monoclinic HfO2 (P21/c), W on Hf's site next to Zr on Hf's site, charge 0, spin 1, about C1 symmetry, nucleus: Hf with 7 O at 2.05 to 2.24 Å, 3.42 Å from the atom with the most spin / HSE06 (remark: hardly checked against measurements for such a metal; the isotropic part lacks core polarization) / isotropic hyperfine coupling constant of ¹⁷⁷Hf 5.21 MHz / axial part (A∥ − A_iso)/2 of the ¹⁷⁷Hf hyperfine tensor 0.20 MHz